H2I4NaRb in I222, orthorhombic by LDA → mean electron effective mass 0.29 m_e
ordered Mg0.5Hg0.5Te in P3m1, trigonal by WC → mean electron effective mass 0.05 m_e
SnPb3Se2Te2 in R3m by r2SCAN+rVV10 → mean electron effective mass 0.14 m_e
BrN3Sr in P21/m, monoclinic by vdW-DF-cx → mean electron effective mass 1.35 m_e
PoSe2 in C2/m by LDA (VWN) (remark: doubtful) → mean electron effective mass 0.17 m_e
Cu2F2SSeSr2 in P4mm, tetragonal by GGA-PBEsol → mean electron effective mass 0.28 m_e
Cd2HgS3SeZn in Pm, monoclinic by GGA-PBEsol → mean electron effective mass 0.08 m_e
MgO6Sn2Zn in Imm2, orthorhombic by LDA → mean electron effective mass 0.28 m_e
ordered InSe0.25S0.75 in Pm, monoclinic by HSE06+D3(BJ) → mean electron effective mass 0.16 m_e
Ag2PbS2Se2Ti in C2, monoclinic by r²SCAN (remark: doubtful) → mean electron effective mass 0.86 m_e
CdHgMgS3 in Imm2, orthorhombic by LDA → mean electron effective mass 0.12 m_e
BrF2IO2Pb4 in Cmm2, orthorhombic by MS1 → mean electron effective mass 0.34 m_e